Formula & Space group & System & Functional & Remark & Result \\
\hline
gas-phase ion-pair formation e⁻ + Zn(CH2Ph)Cl → Zn(CH2Ph)⁺ + Cl⁻ + e⁻ & - & - & r²SCAN-D4//ωB97X-D3(BJ) & not checked against measurements & thermochemical reaction threshold ΔE(0 K) 7.67 eV \\
Sr substituting for Hf at the 180° domain wall on (010) in ferroelectric orthorhombic (Pca2_1) HfO2 & - & locally Pbca wall with tetragonal-mode reversal but no polar-layer shift, one q = -2 defect per 106 Å² of wall, located at (0, 0, 0) in the non-polar parent cell & r²SCAN+rVV10 & not checked against measurements; uncorrected for its images' field, which can attract the wall & trapping energy of the defect at the domain wall, positive if attractive 0.109 eV; defect energy offset between the two domains, magnitude 0.000 eV \\
clean NiSi(010) (Pnma setting, b the shortest axis) & - & Cl atom (bonded to Zr, and to Ni of the surface) of intact adsorbed ZrCl4, surface coverage 0.89 nm⁻² & r²SCAN ΔSCF on r²SCAN+rVV10 geometries & its lab check passed, but had no case like this; the thin slab distorts; the surface is metastable, as it has a lower form; a bond of the surface opens & Fermi-referenced Cl 2p3/2 XPS binding energy calibrated to a single measured peak 198.54 eV \\
an isolated pair of neutral S and Ge atoms & - & lowest electronic state found, relative to the separate atoms & scalar-relativistic PBE0 & not checked against measurements & E_int at R = 0.5 Å 1010.9 eV; E_int at R = 0.6 Å 559.4 eV; E_int at R = 0.7 Å 316.8 eV; E_int at R = 0.8 Å 190.7 eV; E_int at R = 0.9 Å 120.6 eV; E_int at R = 1 Å 78.06 eV \\
gaseous tetrakis(diethylamido)hafnium (Hf(NEt2)4) & - & C atom (bonded to 2 H, N and C; one of 8 alike), in the isolated-molecule limit & HSE06 ΔSCF on r²SCAN+rVV10 geometries & its lab check passed, but lacked some of these elements & C 1s ionization potential (IP, relative to vacuum, aligned to one experimental line) 290.65 eV; C 1s BE shift from C with 4 bonded H neighbors in CH4 vapor -0.19 eV \\
NbSi2 & P6222 & Al on Si's site & RPBE & not checked against measurements & formation energy relative to the most stable Al site in the extreme Nb-rich limit, where a native defect has zero formation energy 0.00 eV; formation energy relative to the most stable Al site in the extreme Si-rich limit, where a native defect has zero formation energy 1.51 eV; relative formation energy of Al (most stable site = 0) at chemical potentials midway between the two limits 0.00 eV \\
substitutional C on the O site near the a-SiO2/a-InGaZnO4 interface, model 2 & - & 4.0 Å from interface 1 on the amorphous InGaZnO4 side & HISS & one site in one model; a metastable level in HSE06; the glass itself may hold the carrier; the same calculation in HSE06 missed its lab check & thermodynamic charge-state transition energy (-1/-2) measured from the valence band top of amorphous InGaZnO4 3.14 eV \\
gas-phase reaction Al(CH3CH(CH3)O)(CH3)2 + SiH3OH → Al(CH3CH(CH3)O)(OSiH3)(CH3) + CH4 & - & second reactant: a molecular model of a lone silanol, in its smallest model; surface modeled: silica & ωB97X-D3(BJ) & - & Al-O bond length in the first product (bond formed by the reaction) 1.69 Å; Mayer bond order of the first product's new aluminum–oxygen bond 1.12; Hirshfeld partial charge on the Al atom of the first product 0.67 e; interatomic distance R(H-C) of the newly created bond in the second product 1.10 Å; Mayer bond order of the new H-C bond in the second product 1.00 \\
gaseous PbH4 & - & name: lead tetrahydride & binary-encounter-Bethe (BEB) theory on Hartree-Fock orbitals with an ωB97M-V threshold & not checked against measurements; too low, as an outer core shell is left out & total electron impact ionisation cross-section at 100 eV 5.72 Å²; total electron impact ionisation cross-section at 200 eV 4.07 Å²; total electron impact ionisation cross-section at 500 eV 2.19 Å²; total electron impact ionisation cross-section at 1000 eV 1.28 Å² \\
amorphous In-Ga-Zn oxide (In:Ga:Zn = 2:1:2) & - & Ga atom (bonded to 5 O at 1.91 to 2.09 Å), defect-free, quenched sample 1 & r2SCAN & such values missed their lab check; a learned potential made the glass & ⁷¹Ga quadrupolar coupling constant C_Q -15.6 MHz; η (EFG) 0.34 \\
monolayer GaSe-type AlS on a polar monolayer of CuInP2S6 & - & √3×√3 on 1×1 cells, rotated by 30°, the polar layer strained to fit, the polar layer's dipole towards GaSe-type AlS, which lies on its side with the Cu & rev-vdW-DF2 & not checked against measurements & conduction band offset (GaSe-type AlS's edge minus the polar layer's) 0.125 eV; conduction band edge of GaSe-type AlS relative to the vacuum below the polar layer -4.805 eV \\
BCl2* → BCl* + Cl* on Mo(111) & - & - & rev-vdW-DF2 & - & TS Cl···B distance (bond cleavage) 2.21 Å; magnitude of the imaginary vibrational wavenumber at the saddle point, slab kept rigid 221 1/cm; total net Bader charge of the adsorbed species in the TS geometry -0.99 e; zero-point energy correction to the forward activation energy -0.02 eV \\
β-Si3N4(0001) slab terminated by 6.0 NH2 and 6.0 NH per square nanometer of surface & - & N atom (in C12H30HfN3; bonded to 2 C and Hf; accepting an H bond from N; one of 3 alike) of the adsorbed product of the step N-H* + Hf(NEt2)4 → N-Hf(NEt2)3* + HNEt2, surface coverage 0.67 nm⁻² & PBEsol ΔSCF on r²SCAN+rVV10 geometries & its lab check passed, but had no case like this; the product may have lower forms & N 1s XPS binding energy referred to the vacuum level of the surface before adsorption and calibrated to a single measured peak 401.41 eV; N 1s BE shift from the substrate signal 0.86 eV \\
amorphous HfO2 with 6.7 OH groups/nm² & - & surface Hf atom (bonded to 6 O, and to O of the adsorbate; 3.2 Å below the adsorbate-free surface's top heavy atom) beside intact adsorbed acetic acid, surface coverage 0.84 nm⁻² & r²SCAN+rVV10 & one small patch, and a learned potential made the glass & min. Hf-O bond distance 2.01 Å; largest bonded Hf–O distance 2.25 Å; interatomic distance of the Hf-O bond (substrate to adsorbate) 2.34 Å \\
the gas-phase dissociative electron attachment e⁻ + W(NtBu)2 → W(NtBu) + NtBu⁻ & - & - & PBE0-D3(BJ)//ωB97X-D3(BJ) & not checked against measurements & thermochemical reaction threshold ΔE(0 K) 5.12 eV \\
wurtzite ZnO doped with 8.33% Be on the cation sites & - & (0001) film, ε_xx = ε_yy = -2%, single SQS cell (Zn44Be4O48) & LDA & the same calculation in r2SCAN+rVV10 missed its lab check & electronic dielectric constant in the basal plane 4.64; electronic dielectric constant along [0001] 4.83 \\
Si-Ge bond oxidation by H2O2 + F⁻ (aqueous, SiGe cluster model SiH2(GeH3)-GeH3) & - & 3 extra explicit H2O, preassociated etchant at 1 mol/L, multistep oxidation & ωB97M-V/C-PCM//B3LYP-D4 & this method missed its lab check; the change with temperature is unreliable; ωB97M-V's barriers for Ge and SiGe are far above those from measured etch rates & common logarithm of the transition-state theory (TST) rate per bond per second with 1 molar pre-associated etchant at 80 °C -2.8 \\
the aqueous cleavage of the W-O bond of WO2(OH)-OWO2OH (a cluster model of WO3) by HF2⁻ & - & 3 further explicit waters, etchant at 1 mol/L, a path on which the metal first binds the new group & LC-ωPBE-D3(BJ)/SMD//B3LYP-D4 & this method missed its lab check; includes the metal's uptake of water; the metal may hold too few waters; forms with a further bridge, which can be much lower, were left out & complexation free energy at 25 °C (reactant complex minus separated reactants) -40.7 kJ/mol; ΔG(INT1) at 25 °C relative to separated reactants (scissile bond intact, incoming non-water ligand coordinated to the metal) -41.3 kJ/mol; Gibbs free energy of TS2 (W–F bond formation with H transfer) relative to the separated reactants at 25 °C -31.4 kJ/mol; free energy of intermediate 2, with the bond unbroken and a new non-aqua ligand on the metal centre, relative to the isolated reactants at 25 °C -77.2 kJ/mol; relative Gibbs energy of the post-reaction complex (25 °C, separated reactants as zero) -40.7 kJ/mol \\
single Y atom on freestanding 1H-phase MoS2 monolayer with two S vacancies on opposite faces at nearest sites & - & - & r²SCAN+rVV10 & not checked against measurements & penetration barrier through the sheet from the landing site 5.01 eV \\
amorphous oxide of In and Ga in the atomic ratio 3:1 & - & In atom (bonded to 5 O; 3.42 Å from the defect) at interstitial H (charge -1; as a hydroxyl; nearest metals In at 2.6 Å, In at 2.6 Å, In at 3.2 Å, Ga at 3.2 Å and In at 3.3 Å) & r2SCAN & such values missed their lab check, which had only other elements; a learned potential made the glass; it may ionize in a larger cell; metals trap two of the electrons, and in HSE06 such forms are almost never as stable as charge +1 & C_Q(¹¹⁵In) 193 MHz; η (EFG) 0.56 \\
S substituting for Sc at the metastable form of the coincidence interface of Al3Sc(111) with N-terminated wurtzite AlN(000-1) & - & most stable site, one solute atom per 1.16 nm², matched at 4:13 surface cells, rotated by 13.9°, AlN strained by 3.2% and 3.2% & r2SCAN & an idealized interface, with no sites tried inside the AlN; the clean interface may be only metastable & shortest S-Al distance from the solute 2.35 Å; shortest S-Sc distance from the solute 2.47 Å; shortest S-N distance from the solute 3.22 Å; S solute charge from Bader analysis -1.59 e; atomic volume of the S solute (Voronoi) 20.3 Å3 \\
gaseous PhPO3H2 & - & name: phenylphosphonic acid & r²SCAN-D4//ωB97X-D3(BJ) & not checked against measurements & adiabatic IE 9.11 eV \\
gaseous CaH⁺ & - & singlet, cation of: calcium monohydride & ωB97X-D3(BJ) & - & Ca–H distance 1.884 Å \\
a shorted capacitor of wurtzite GaN (0001) between RuAl(110) electrodes & - & 8 cation planes thick, CsCl-type RuAl strained to fit the film, abrupt single-domain model, planes counted from the interface that the polarization points away from & r²SCAN+rVV10 & not checked against measurements; the electrode is strained by up to 7.6% & layer-resolved density of states at E_F for cation layer 1 0.033 per eV per cation; layer-resolved density of states at E_F for cation layer 2 0.0023 per eV per cation; layer-resolved density of states at E_F for cation layer 3 0.00031 per eV per cation; layer-resolved density of states at E_F for cation layer 4 0.00011 per eV per cation; layer-resolved density of states at E_F for cation layer 5 0.00037 per eV per cation; layer-resolved density of states at E_F for cation layer 6 0.0022 per eV per cation \\